Simulation summary

tetragonal SnO, substitutional In impurity at the Sn site, 6.25% In by LAK -> DOS within ~0.4 eV of EF 0.080 states/eV per atom
SnRuSr₂O₆ in I4/m, substitutional vanadium impurity at the Ru site, 1 in 4 by r2SCAN (remark: doubtful: it includes the strain energy of another functional's geometry) -> substitutional energy -4.8 eV
VInNa₄O₆ in Cm by PBEsol -> average distance between Na and its 4 nearest neighbours 2.367 Å
Y4Pt4Sn3Ge in P-43m by PBEsol -> DOS within ~0.4 eV of EF 0.928 states/eV per atom, Γ-point frequency of the computational cell's topmost phonon branch 188.3 1/cm
PtIr(010) in Pmmn, 11.6 Å film by PBEsol -> average distance from each atom to its closest neighbor 2.657 Å, slab thickness d between the centres of the outermost atoms 9.634 Å, shortest interatomic contact 2.614 Å
Cu₃AgO₂, (0001)-oriented film, about 12 Å thick (on the ordered crystal's own axes) by PBE (remark: doubtful) -> thickness excluding van der Waals radii 11.27 Å
GaTaP in P6̄2m by LDA (remark: doubtful: it includes the strain energy of another functional's geometry) -> formation energy -0.3 eV atom⁻¹
chalcopyrite GaCuSe₂(110), 4.0 Å film by LDA -> E_vac − E_CBM 3.8 eV [measured: GaCuSe2 (I-42d): electron affinity = 4 eV]